- CdCuGaHgSe4 (C2): HSE06 (remark: doubtful: it includes the strain energy of another functional's geometry) alloy formation enthalpy from the I-42m parent compounds CuHg2GaSe4 and CuCd2GaSe4 -0.111 meV/atom